Calculated properties

formula, symmetry, functional, "calculated smallest direct band-gap energy Eg,dir [eV]"
Y3TiO6, "P1, #1", r2SCAN+U, 1.84
Mn3O2Se, "C2/c, #15", HSE06, 2.09